First-principles data

Q: What does PET-OMAD-S (machine-learned potential) give for AgGaSeTe (I212121)?
A: The V/N is 27.0 Å3/atom.

Q: What does DFT-LDA give for rhombohedral NaAgPbSnCl6 (No. 146)?
A: The V/N is 25.6 Å3/atom.